Crystal; Symmetry; Case; experimental value; Functional; Remark; Result
Rh2Pt; I4/mmm; (001) surface, 11.5 Å film; -; v2-sregTM; -; density of states within about 0.2 eV of the Fermi level 1.825 states/eV per atom
SrCuTeO6; P312; neutral H interstitial, 27-atom cell; -; GGA-PBEsol; doubtful: the cell isn't fully relaxed; "density of states within about 0.4 eV of the Fermi level 0.308 states/eV per atom; spin polarisation near the Fermi level 29.50 %; net spin moment of the cell 1.998 μB; largest spin moment on one atom 0.552 μB"
Co₃Mn(0001) slab; R3̄m, No. 166; 15.8 Å film; -; HLE17; -; "density of states within about 0.2 eV of the Fermi level 0.911 states/eV per atom; spin polarisation near the Fermi level -74.31 %"
In₂Rh(111) slab; Fm3̄m, No. 225; 3.6 Å film; -; r²SCAN; doubtful; density of states within about 0.2 eV of the Fermi level 0.601 states/eV per atom
Ta2Mo2C3; P-1; neutral Ta-on-Mo antisite, 28-atom cell, from the pure elements; -; GGA-PBEsol; -; formation energy -0.92 eV
Ru₅CrV₆; Immm, No. 71; -; -; vdW-DF3-opt2; -; density of states within about 0.4 eV of the Fermi level 1.162 states/eV per atom
Ga₄Ir₅Ru(101) slab; P4/mmm, No. 123; 11.2 Å film; -; HSE; doubtful: it includes the strain energy of another functional's geometry; surface energy 2.29 J/m²
Nb₃S₄; P6₃/m, No. 176; As replacing Nb, 1 in 12; -; HSE; -; substitution energy 4.26 eV
TiWP2; P-3m1; (10-10) surface, 11.0 Å film; -; TM; -; work function 4.63 eV
Mo₄CrTaC₄; P2/m, No. 10; -; -; GGA-PBEsol; -; volume 11.2 Å³ per atom
dolomite-type BaB₂SnO₆; -; vanadium replacing Sn, 1 in 4; -; HSEsol; -; "calculated gap between filled and empty levels 2.973 eV; net spin moment of the cell 1 μB; largest spin moment on one atom 0.986 μB"
wolframite-type WMgO₄(001) slab; -; 9.9 Å film; -; GGA-PBEsol; -; ionization energy 7.19 eV
Ni₂PtMo(100) slab; I4/mmm, No. 139; 3.7 Å film; -; DFT-LDA; -; work function 4.95 eV
WO3; P4/nmm; Ti substituting for W, 25% Ti; WO3 (P21/c): band gap = 2.7 eV (n-type); HSE; doubtful: the run may have ended in a false, metastable or unconverged electronic or spin state; "calculated widest gap near the Fermi level 2.397 eV; calculated gap between filled and empty levels 0.000 eV"
HfP₂S₆; Fdd2, No. 43; Te replacing P, 1 in 8; -; r2SCAN+D3(BJ)-ATM; doubtful: it relaxed to a cell whose proportions differ from the given one's by over 8%; substitution energy 2.91 eV
Ga₄Nb₅; P6₃/mcm, No. 193; Li replacing Ga (9-fold site), 1 in 16; -; PET-OMAD-S (machine-learned potential); -; substitution energy 2.12 eV